First-principles data

| Crystal | Space group | System | Method | Remark | Result |
|---|---|---|---|---|---|
| NiFeO2 | C2/m, #12 | +1% isotropic strain within the (100) plane | revPBE | doubtful | DOS near E_F (about ±0.4 eV) 0.805 states/eV per atom |
| SnHgPb4S6 | P-3m1, #164 | - | DFT (LDA) | doubtful: it includes the strain energy of another functional's geometry | formation energy per atom -0.7 eV/atom |